First-principles data

HSE06 predicts that Cu3GeS4 [I-42m] (on the lattice of Ag3GeS4) has a calculated bandgap of 0.0 eV.